Computed values

Within r2SCAN + SOC, hexagonal Al3Hf4 in P6/mmm (structure optimized with r2SCAN) is found to have a mean Fermi velocity of 5.39 ×10⁵ m/s. La2Ru3Ge5 in Ibam (r2SCAN structure, axes c < a < b) was studied in HSE06, where its mean Fermi velocity equals 4.65 ×10⁵ m/s. orthorhombic CoW2B2 in Immm (r²SCAN geometry, a < b < c setting) was studied in r2SCAN, where its mean Fermi velocity equals 4.29 ×10⁵ m/s. hexagonal Ni3Li5N3 in P-62m (structure optimized with r2SCAN) was studied in PBEsol, where its mean Fermi velocity equals 5.84 ×10⁵ m/s. Within PBEsol, cubic AuAgCs2Cl6 in Fm-3m (structure optimized with r2SCAN) (remark: without dispersion, so weakly bound layers or chains may lie too far apart) is found to have a mean Fermi velocity of 6.13 ×10⁵ m/s. δ-TiN (structure optimized with r2SCAN) was studied in PBEsol, where its mean Fermi velocity equals 7.45 ×10⁵ m/s. Within HSE06, hexagonal SnPt2Y in P63/mmc (structure optimized with r2SCAN) is found to have a mean Fermi velocity of 7.87 ×10⁵ m/s. Within r2SCAN + SOC, Heusler InPd2Sc (structure optimized with r2SCAN) (remark: the lattice has imaginary phonons at 295 K in one or more functionals) is found to have a mean Fermi velocity of 7.05 ×10⁵ m/s. cubic InHfCu2 in Fm-3m (structure optimized with r2SCAN) was studied in PBEsol, where its mean Fermi velocity equals 7.49 ×10⁵ m/s. NiSbS in P213 (r2SCAN structure) was studied in LAK, where its mean Fermi velocity equals 3.61 ×10⁵ m/s. Within HSE06, monoclinic Re2SbO6 in C2/c (structure optimized with r2SCAN, axes chosen so that a > c > b) is found to have a mean Fermi velocity of 4.51 ×10⁵ m/s. rhombohedral SnLiS2 in R-3m (structure optimized with r2SCAN) was studied in HSE06 (remark: the lattice has imaginary phonons at 295 K in one or more functionals), where its mean Fermi velocity equals 5.79 ×10⁵ m/s. Within HSE06, cubic Sn2Ir in Fm-3m (structure optimized with r2SCAN) is found to have a mean Fermi velocity of 9.95 ×10⁵ m/s. Heusler InAg2Sc (structure optimized with r2SCAN) was studied in LAK, where its mean Fermi velocity equals 6.66 ×10⁵ m/s. orthorhombic RhSc3C4 in Immm (r²SCAN geometry, a < b < c setting) was studied in r2SCAN (remark: the lattice has imaginary phonons at 295 K in one or more functionals), where its mean Fermi velocity equals 4.56 ×10⁵ m/s. Within LAK, cubic SnHf in P213 (structure optimized with r2SCAN) (remark: the lattice has imaginary phonons at 295 K in one or more functionals) is found to have a mean Fermi velocity of 3.68 ×10⁵ m/s. Within PBEsol, orthorhombic Pd2Ta in Immm (r²SCAN geometry, a < b < c setting) is found to have a mean Fermi velocity of 5.72 ×10⁵ m/s. Within HSE06, antiperovskite PbLa3C (structure optimized with r2SCAN) is found to have a mean Fermi velocity of 5.19 ×10⁵ m/s. Within r2SCAN, LuPtAl in Pnma (r2SCAN structure, axes b < a < c) is found to have a mean Fermi velocity of 5.79 ×10⁵ m/s. Within r2SCAN, hexagonal Hg2Sr in P6/mmm (structure optimized with r2SCAN) (remark: the lattice has imaginary phonons at 295 K in one or more functionals) is found to have a mean Fermi velocity of 7.33 ×10⁵ m/s. Within r2SCAN, A15 V3Sb in Pm-3n (structure optimized with r2SCAN) is found to have a mean Fermi velocity of 2.28 ×10⁵ m/s. Within r2SCAN + SOC, tetragonal CuHfSi2 in P4/nmm (structure optimized with r2SCAN) is found to have a mean Fermi velocity of 6.15 ×10⁵ m/s. Within r2SCAN + SOC, AuGa2 in Fm-3m (r2SCAN structure) is found to have a mean Fermi velocity of 12.1 ×10⁵ m/s. CaGa in Cmcm (r2SCAN structure, axes a < c < b) was studied in r2SCAN (remark: the lattice has imaginary phonons at 295 K in one or more functionals), where its mean Fermi velocity equals 6.53 ×10⁵ m/s.